Calculated properties

Compound, Symmetry, Case, Theory, Result
AlMg2, No. 63, -, revTPSS, volume per atom 20 A^3/atom
C22F14, No. 12, under 4 GPa, PET-OMAD-S+D3(BJ) (machine-learned potential), lowest zone-centre optic mode frequency (negative when imaginary) 34.43 1/cm